With DD-PBE0 on HSE06 geometries, we obtain for a defect pair of C at the O position and Sc at the Hf position in ordered Hf0.5Zr0.5O2 in Pc, No. 7 (polar orthorhombic phase, Hf and Zr in alternate (001) planes, charge 0, spin 1/2, on the O site with 2 Hf and 1 Zr at a mean 2.11 Å, about C1 symmetry, nucleus: Sc with 6 O at 2.03 to 2.28 Å and 1 C at 2.26 Å, part of the defect, 2.26 Å from the atom with the most spin) (remark: this charge is never the stable one) a net unpaired spin inside the atomic Voronoi polyhedron of 0.008 electrons.